First-principles data

When Al5Ga3As6Sb2 (Cm) is calculated with HSE06, the E_mix (ref. Ga4As3Sb and Al4As3Sb, both Pm) is 6.615 meV/atom.